| Formula | Space group | Functional | Result |
|---|---|---|---|
| KNaPb2As2 | P3m1, #156 | r2SCAN + SOC | valence-band spin-splitting energy 140 meV; conduction-band spin splitting 250 meV; conduction-band spin-splitting constant α 2.1 eV Å |
| BaSnS2 | P21/c, #14 | r2SCAN + SOC | valence-band spin-splitting energy 0.00 meV; coefficient α of the SOC-induced valence-band spin splitting 0.00 eV Å; conduction-band spin splitting 0.00 meV; conduction-band spin-splitting constant α 0.00 eV Å |
| C8H9NS | P21/c | r2SCAN + SOC | valence-band spin-splitting energy 0.00 meV; coefficient α of the SOC-induced valence-band spin splitting 0.00 eV Å; conduction-band spin splitting 0.00 meV; conduction-band spin-splitting constant α 0.00 eV Å |
| BaCuSbSe3 | P21/m, #11 | r2SCAN + SOC | valence-band spin-splitting energy 0.00 meV; coefficient α of the SOC-induced valence-band spin splitting 0.00 eV Å; conduction-band spin splitting 0.00 meV; conduction-band spin-splitting constant α 0.00 eV Å |
| TlSeO3 | P21/c | r2SCAN + SOC | valence-band spin-splitting energy 0.00 meV; coefficient α of the SOC-induced valence-band spin splitting 0.00 eV Å; conduction-band spin splitting 0.00 meV; conduction-band spin-splitting constant α 0.00 eV Å |
| NaCaRhH6 | F-43m, #216 | r2SCAN + SOC | valence-band spin-splitting energy 25 meV; conduction-band spin splitting 0.00 meV |
| Ag2TeF6 | P42/mnm, #136 | r2SCAN + SOC | valence-band spin-splitting energy 0.00 meV; coefficient α of the SOC-induced valence-band spin splitting 0.00 eV Å; conduction-band spin splitting 0.00 meV; conduction-band spin-splitting constant α 0.00 eV Å |
| YPoI | Pmmn, #59 | r2SCAN + SOC | valence-band spin-splitting energy 0.00 meV; coefficient α of the SOC-induced valence-band spin splitting 0.00 eV Å; conduction-band spin splitting 0.00 meV; conduction-band spin-splitting constant α 0.00 eV Å |
| CaIn2P2 | R-3m, #166 | r2SCAN + SOC | valence-band spin-splitting energy 0.00 meV; coefficient α of the SOC-induced valence-band spin splitting 0.00 eV Å; conduction-band spin splitting 0.00 meV; conduction-band spin-splitting constant α 0.00 eV Å |
| InF | P63/m | r2SCAN + SOC | valence-band spin-splitting energy 0.00 meV; coefficient α of the SOC-induced valence-band spin splitting 0.00 eV Å; conduction-band spin splitting 0.00 meV; conduction-band spin-splitting constant α 0.00 eV Å |
| SrTeS3 | P21/m, #11 | r2SCAN + SOC | valence-band spin-splitting energy 0.00 meV; coefficient α of the SOC-induced valence-band spin splitting 0.00 eV Å; conduction-band spin splitting 0.00 meV; conduction-band spin-splitting constant α 0.00 eV Å |
| BiScIn2S6 | P21/m, #11 | r2SCAN + SOC | valence-band spin-splitting energy 0.00 meV; coefficient α of the SOC-induced valence-band spin splitting 0.00 eV Å; conduction-band spin splitting 0.00 meV; conduction-band spin-splitting constant α 0.00 eV Å |